{"formula": "Nb₄GaC₂", "sg": "R3̄m, rhombohedral", "xc": "r²SCAN", "E_form [eV atom⁻¹]": -0.55}
{"formula": "Ba₂AuZrTe₅", "sg": "Cmc2₁, orthorhombic", "xc": "r2SCAN+rVV10", "E_form [eV atom⁻¹]": -1.26}
{"formula": "V₉O₂₂", "sg": "P1, triclinic", "xc": "r2SCAN+U", "E_form [eV atom⁻¹]": -2.23}
{"formula": "Cs₂BaP₄O₁₂", "sg": "I4̄, tetragonal", "xc": "r²SCAN", "E_form [eV atom⁻¹]": -2.59}
{"formula": "Ba₂MnNbS₆", "sg": "Fm3̄m, cubic", "xc": "r²SCAN", "E_form [eV atom⁻¹]": -1.56}
{"formula": "CaCuO2", "sg": "Pnma", "xc": "r2SCAN+U", "E_form [eV atom⁻¹]": -2.03}
{"formula": "Sc₅Ni₂Ir", "sg": "I4/mcm, tetragonal", "xc": "r²SCAN", "E_form [eV atom⁻¹]": -0.57}
{"formula": "RbNa₅Be₈O₁₁", "sg": "P1̄, triclinic", "xc": "r²SCAN", "E_form [eV atom⁻¹]": -2.43}
{"formula": "Cs₃Y₃ThTe₈", "sg": "R3̄m, rhombohedral", "xc": "r2SCAN+rVV10", "E_form [eV atom⁻¹]": -1.62}
{"formula": "LaCd3P3", "sg": "P63/mmc", "xc": "r²SCAN", "E_form [eV atom⁻¹]": -0.68}
{"formula": "Li₃BiMnO₆", "sg": "C2, monoclinic", "xc": "r2SCAN+U", "E_form [eV atom⁻¹]": -1.78}
{"formula": "Li₂PbO₂", "sg": "P1̄, triclinic", "xc": "r²SCAN", "E_form [eV atom⁻¹]": -1.64}
{"formula": "Fe₂Pd₉Cu", "sg": "P4/mmm, tetragonal", "xc": "r²SCAN", "E_form [eV atom⁻¹]": -0.12}
{"formula": "Rb4KPu3O12", "sg": "Im-3m", "xc": "r²SCAN", "E_form [eV atom⁻¹]": -2.48}
{"formula": "Ti₃Fe₂Cu", "sg": "P4/mmm, tetragonal", "xc": "r²SCAN", "E_form [eV atom⁻¹]": -0.17}
{"formula": "Co₄ZnGa₅", "sg": "P4/mmm, tetragonal", "xc": "r²SCAN", "E_form [eV atom⁻¹]": -0.09}
{"formula": "Cu3Mg2SbO6", "sg": "R-3c", "xc": "r²SCAN", "E_form [eV atom⁻¹]": -1.70}
{"formula": "Ba₂BiTcO₆", "sg": "I4/m, tetragonal", "xc": "r²SCAN", "E_form [eV atom⁻¹]": -2.18}
{"formula": "K3HCl2", "sg": "Immm", "xc": "r2SCAN+rVV10", "E_form [eV atom⁻¹]": -1.61}
{"formula": "Ba₃IrZn", "sg": "P2₁/m, monoclinic", "xc": "r2SCAN+rVV10", "E_form [eV atom⁻¹]": -0.18}
{"formula": "Ca₅Ga₂P₆", "sg": "Pbam, orthorhombic", "xc": "r²SCAN", "E_form [eV atom⁻¹]": -1.13}
{"formula": "RbTlFeCl4", "sg": "P-1", "xc": "r2SCAN+U+rVV10", "E_form [eV atom⁻¹]": -1.48}
{"formula": "Ba₆Ag₃O", "sg": "Cmc2₁, orthorhombic", "xc": "r²SCAN", "E_form [eV atom⁻¹]": -0.68}
{"formula": "KLiWBr₆", "sg": "P3̄1c, trigonal", "xc": "r2SCAN+U+rVV10", "E_form [eV atom⁻¹]": -1.13}